DFT results

Crystal  Space group  Case  Method  Remark  Hole mass (harmonic mean over directions) [m_e]
cubic cesium lead mercury chloride (Cs$_{2}$PbHgCl$_{6}$)  Fm$\bar{3}$m, cubic  -  TASK  -  0.503
ScGe3O6H3  R3m  at 3 GPa  r2SCAN  -  3.263
tetragonal Cd$_{3}$S$_{2}$Se  P$\bar{4}$m2, tetragonal  -  PBEsol  -  0.244
orthorhombic bismuth sulfide bromide  Pnma, orthorhombic  on the lattice of BiSI  rev-vdW-DF2  doubtful  2.076